Computed values

MnPS3 (R-3) by r²SCAN+rVV10 → E_f -0.7 eV atom⁻¹